Calculated properties

Formula	Space group	Method	Energy separation to the next valence band of the same spin [eV]
Cs2AgHgCl6	I4/mmm	r2SCAN+rVV10	0.51
monoclinic rubidium copper magnesium bromide (Rb₃CuMg₂Br₉)	C2/m	r2SCAN+rVV10	0.00
monoclinic calcium manganese hafnium oxide (Ca₂MnHfO₆)	P2₁/c	r2SCAN+U	0.00
AgFeCl5	C2/c	r2SCAN+U+rVV10	0.14
triclinic MgMnV(PO₄)₂F₂	P1	r2SCAN+U	0.83
triclinic barium iron oxide (Ba₂Fe₇O₁₈)	P1̄	r2SCAN+U	0.22
trigonal cesium cadmium chromium chloride (CsCdCrCl₆)	P312	r2SCAN+U+rVV10	0.01
monoclinic lithium ruthenium oxide (Li₅RuO₅)	C2/m	r2SCAN	0.02